Computed values

Crystal  Space group  Functional  Result
CrTiTaO$_6$ (chromium titanium tantalum oxide)  P4$_2$nm, tetragonal  r2SCAN+U  magnetic moment per atom 0.00 Bohr magnetons per atom
YTa$_2$N$_4$ (yttrium tantalum nitride)  Cmcm, orthorhombic  PBEsol  theoretical E$_g$ 0.00 eV